Crystal, System, Functional, Remark, Result
a-SiO₂ slab with 4.1 surface OH per nm², "reaction O-H* + Ru(EtCp)2 → O-Ru(EtCp)* + EtCpH (Ru(EtCp)2 = bis(ethylcyclopentadienyl)ruthenium) at a full inhibitor layer of (diethylamino)trimethylsilane (bound by SiMe3(NEt2) + H* → SiC3H9* + C4H11N; 2.8 per nm²), less one molecule per cell,, lateral cell area 1.45 nm², under 10 Pa of gas", transition-state theory on ωB97M-V//r2SCAN+rVV10, not checked against measurements; one patch of a glass that a learned potential made; the slab has a lower form; with estimated vibrations, "lg(r_net / s⁻¹) per site, competing pathways excluded, T = 150 °C -24.8; lg(r_net / s⁻¹) per site, competing pathways excluded, T = 250 °C -20.7; lg(r_net / s⁻¹) per site, competing pathways excluded, T = 350 °C -17.9"
amorphous Si3N4 with 4.3 NH2 and 4.3 NH per nm², "reaction N-H* + MoCl5 → N-MoCl4* + HCl at a full inhibitor layer of HCOOH (bound by HCOOH + NH2* → CHO2* + NH3; 4.3 per nm²), 1.16 nm² cell, gas at 10 Pa", transition-state theory on rev-vdW-DF2//r2SCAN+rVV10, not checked against measurements; its edge-sharing tetrahedra may be unusually reactive; one patch of a glass that a learned potential made; the slab has a lower form; with estimated vibrations, "lg(r_net / s⁻¹) per site, competing pathways excluded, T = 250 °C -2.8; lg(r_net / s⁻¹) per site, competing pathways excluded, T = 400 °C -2.3; lg(r_net / s⁻¹) per site, competing pathways excluded, T = 550 °C -2.0"
bare Ru(0001) slab, "reaction [CHO2]* + HfCp(NMe2)3 → NMe2* + [CHO2]Hf(C5H5)(NMe2)2* (HfCp(NMe2)3 = (cyclopentadienyl)tris(dimethylamido)hafnium) at a full inhibitor layer of HCOOH (bound by HCOOH → CHO2* + ½ H2; 7.6 per nm²), less one molecule per cell,, lateral cell area 1.57 nm², under 10 Pa of gas", transition-state theory on optB88-vdW//r2SCAN+rVV10, not checked against measurements; with estimated vibrations, "lg(r_net / s⁻¹) per site, competing pathways excluded, T = 150 °C -21.8; lg(r_net / s⁻¹) per site, competing pathways excluded, T = 250 °C -19.0; lg(r_net / s⁻¹) per site, competing pathways excluded, T = 350 °C -17.0"
a-Al₂O₃ slab with 7.2 surface OH per nm², "reaction Mo(CO)6 → Mo(CO)5* + CO at a full inhibitor layer of acetic acid (bound by AcOH + OH* → C2H3O2* + H2O; 5.4 per nm²), lateral cell area 1.11 nm², under 10 Pa of gas", transition-state theory on r2SCAN+rVV10, "not checked against measurements; a surface atom is drawn up, over an unknown barrier; an unconfirmed saddle; one patch of a glass that a learned potential made; the reference layer relaxed to a lower form; the slab has a lower form; with estimated vibrations", "lg(r_net / s⁻¹) per site, competing pathways excluded, T = 150 °C -24.7; lg(r_net / s⁻¹) per site, competing pathways excluded, T = 250 °C -19.9; lg(r_net / s⁻¹) per site, competing pathways excluded, T = 350 °C -16.6"
bare W(110) slab, "reaction HfCpCl3 → C5H4Cl3Hf* + H* (by C-H scission; HfCpCl3 = trichloro(cyclopentadienyl)hafnium) at a full inhibitor layer of butanethiol (bound by BuSH → C4H9* + S* + ½ H2; 2.7 per nm²), lateral cell area 1.48 nm², under 10 Pa of gas", transition-state theory on optB88-vdW//r2SCAN+rVV10, "not checked against measurements; assumes that the H is carried off; the inhibitors move aside, over an unknown barrier; with estimated vibrations", "lg(r_net / s⁻¹) per site, competing pathways excluded, T = 150 °C -6.2; lg(r_net / s⁻¹) per site, competing pathways excluded, T = 250 °C -5.4; lg(r_net / s⁻¹) per site, competing pathways excluded, T = 350 °C -4.8"